Within r2SCAN meta-GGA, an N vacancy with added F near the HfO2/GaN(0001) interface (at a depth of 1.5 Å in GaN, measured from interface 1 between its Ga face (0001) and HfO2) (remark: one site in one model; shallow levels aren't counted; includes a wider rearrangement of the stack; its depth differs with its charge) is found to have a thermodynamically stable charge state for E_F at the GaN valence band maximum of 2 e and a q (E_F at GaN CBM) of 0.00 e.

Within r2SCAN with a full core hole, an O atom (neighbours In at 2.06 Å (which has 6 O), In at 2.12 Å (5 O), In at 2.13 Å (6 O), In at 2.18 Å (6 O)) in In-Ga-Zn oxide (amorphous, 3:2:1 metal atomic ratio) (defect-free, melt-quenched sample 1, broadened by 1 eV, energy scale aligned to the experimental peak of ZnO) (remark: such values missed their lab check; a learned potential made the glass) is found to have an oxygen K-edge XAS onset (0.25 Mb cross-section threshold) of 531.79 eV, an absorption-weighted mean photon energy ⟨E⟩ at the O K edge from 528 to 548 eV of 538.67 eV, an energy position of peak 1 of 3 in the O K-edge X-ray absorption near-edge structure of 533.7 eV, a position of the 2nd of 3 oxygen K-edge absorption peaks of 537.3 eV and an energy of the 3rd of 3 peaks in the O K-edge XAS spectrum of 540.0 eV.

An H that isn't a hydroxyl's at an O vacancy holding two H (charge +1; with a neutral H atom or a hole on O) in Ga-Zn-O in the amorphous phase (Ga:Zn at. ratio 5:1) was studied in r2SCAN meta-GGA (remark: not checked against measurements; a learned potential made the glass; such forms are almost never the stable ones; some sites aren't minima in HSE06), where its isotropic part of the hydrogen-1 hyperfine tensor averaged over 6 sites equals 576 MHz, its lowest ¹H Fermi contact hyperfine coupling among 6 sites equals 6.0 MHz, its maximum isotropic ¹H hyperfine coupling constant over 6 sites equals 1272 MHz and its site-to-site variation in the isotropic ¹H hyperfine coupling (1σ, 6 sites) equals 513 MHz.

Within RPBE, vacancy-mediated diffusion of substitutional Nb paired with a vacancy on the Ni sublattice along the Σ3 (111)[1-10] symmetric tilt boundary of CsCl-type NiAl (remark: not checked against measurements; the defect's lowest form includes an antisite, and might come apart) is found to have a defect segregation energy with respect to bulk NiAl (negative = bound) of -1.12 eV.

Within DFT (PBEsol), the band of the C-H stretch of CH2 bonded to C and three Mo (the lower in wavenumber of 2 such; one mode per cell) at the reacting site after the step Et* → CH2=CH2* + H* (earlier: Et is adsorbed alone) on bare molybdenum (110) substrate (slab model with a cell area of 1.1 nm²) (remark: not checked against measurements; the product may have lower forms) is found to have an infrared intensity per cell for polarization perpendicular to the surface of 0.6 km/mol.

A Re dopant on a Mg site in magnesium oxide (most stable geometry for each charge state) was studied in r2SCAN meta-GGA (remark: not checked against measurements), where its trace of the relaxation volume tensor for q = +2, E_F at the VBM equals 6.3 Å3 and its Ω_rel for q = +2 with E_F at the conduction-band minimum equals 26.0 Å3.

Within PBE0-D3(BJ)//ωB97X-D3(BJ), the homogeneous gas reaction in which GeH2(CH2CH3)2 and Zn(C2H5)2 swap ligands to yield GeH(CH2CH3)3 and ZnH(C2H5) (remark: not checked against measurements) is found to have an enthalpy of activation at 298 K (singlet pathway, from separated reactants) of 119.2 kJ/mol.

Within transition-state theory on r2SCAN+rVV10, one O2 molecule on suspended single-layer hexagonal BN with a 10-atom vacancy of two fused hexagonal rings, each of the 8 rim atoms bearing one H (side-asymmetric relaxed defect, upper side defined by convention) (remark: not checked against measurements; the molecule can also react with the sheet; rough, by a factor of ten or more; no tunnelling) is found to have a log10 of the number of permeation-barrier crossings per pore per second from feed gas at 1 bar and 25 °C of 5.1, a log10 of the permeation rate prefactor (s⁻¹ per pore, from the gas phase at 1 bar, 25 °C) of 5.9, a log10 of the number of permeation-barrier crossings per pore per second from feed gas at 1 bar and 400 °C of 6.1 and a log10 of the permeation rate prefactor (s⁻¹ per pore, from the gas phase at 1 bar, 400 °C) of 6.4.

Within r2SCAN meta-GGA, a N–vacancy defect pair (N_{O}–V_{Ga}) in beta-gallium(III) oxide (C2/m) (4 O around the Ga site (mean 1.84 Å) and 3 Ga around the O site (mean 1.87 Å), M = 0 μ_B for charge +2, 1 μ_B for charge +1) (remark: one charge is never the lowest (negative U); the same atoms are lower as another defect; it has rearranged away from the named sites; the host also self-traps holes; from an extrapolated curve; such barriers missed their lab check, and real ones can be far lower) is found to have a Marcus hole-capture barrier, q = +1 of 0.01 eV.

Within r2SCAN meta-GGA, wurtzite ZnS with Ca on 4.17% of the cation sites (stress-free, one quasi-random Zn46Ca2S48 cell, single domain) (remark: not checked against measurements) is found to have a piezoelectric coefficient e33 of 0.27 C/m², a piezoelectric coefficient e31 of -0.17 C/m², a piezoelectric coefficient e15 of -0.12 C/m² and an e31,f of -0.27 C/m².

Within rev-vdW-DF2, the band of the La-O stretch of OH bonded to La (one mode per cell) at the reacting site after the step La-O-H* + HfCl4 → La-O-HfCl3* + HCl (earlier: LaCp3 binds at O-H and loses Cp as CpH, then H2O replaces the grafted group's Cp with OH, releasing CpH (twice)) on Q³ α-cristobalite SiO2(101) surface (4.9 SiOH nm⁻²) (slab model with a cell area of 1.6 nm²) (remark: such values missed their lab check in r2SCAN+rVV10; the product may have lower forms; less sure, as it couples to atoms that were held) is found to have a harmonic wavenumber of 472 cm^-1.

an O vacancy near the interface of amorphous HfO2 on one-layer WS2 (3.2 Å into the amorphous HfO2 from interface 1, total charge 0, reaction: among the atoms of the O vacancy + H2, a step that breaks Hf-H and forms Hf-H) was studied in HSE06+D3(BJ) (remark: one path at one site in one model; a more direct path may be much lower; the start was held apart, and is no minimum; a doubtful saddle; no saddle lies above both ends; not checked against measurements), where its activation barrier in the forward direction equals 0.00 eV.